Computed values

Q: What does DD-RSH-CAM give for a rhenium dopant on an aluminum site (Re_Al) in luzonite Ga₃AlAs₄ (P-43m) (ordered alloy)?
A: The lower end of the stable charge-state range is -1 e.

Task: estimate the HSE06 result for a chromium interstitial (Crᵢ) in rhombohedral barium titanium oxide (remark: a lower state may be missing; a further charge may be stable; this method missed its lab check).
Answer: lower end of the stable charge-state range 0.00 e

Task: estimate the HSE06 result for a palladium dopant on a gallium site (Pd_Ga) in GaAl₇N₈ (Cm) (ordered alloy).
Answer: lower end of the stable charge-state range -3 e

Task: estimate the DD-RSH-CAM result for a boron interstitial (Bᵢ) in rhombohedral molybdenum(IV) sulfide (remark: a lower state may be missing; a charge may not be stable; this method missed its lab check).
Answer: lower end of the stable charge-state range -2 e